Calculated properties

HgTe (space group P3221), neutral Te vacancy, under +2.25% of biaxial strain in the (0001) plane, 24-atom cell, Te-rich by r2SCAN+D4 (remark: doubtful: it includes the strain energy of another functional's geometry) → formation energy E_f 1.0 eV